Calculated properties

Compound  Space group  Case  Method  Result
α-Ta2C  P-3m1  -  MS0  density of states within about 0.4 eV of the Fermi level 0.259 states/eV per atom
Y8P3Se4S  R-3m  neutral P_{i} center, 32-atom cell, from the pure elements  PET-OMat-S (machine-learned potential)  formation energy 2.34 eV